r²SCAN run on HfSn2SiO8 (Pmmm), -2% biaxial strain in the (001) plane finished: electron effective mass m* = 0.35 m₀
MACE-MPA-0 (machine-learned potential) run on In5AlP6 (P-4m2) (remark: without LO-TO splitting) finished: ω_max(Γ) = 386 cm^-1